Calculated properties

* Ga₃Nb₃N₈ (space group Pm), Ge_{Ga} defect (site 2 of 3), substituted fraction x = 1/6: MACE-MPA-0 (machine-learned potential) substitution energy 1.0 eV
* VNbO4 (space group I-4m2), (100) surface, 7.7 Å film: PBE (remark: doubtful: it includes the strain energy of another functional's geometry) surface energy 0.6 J/m2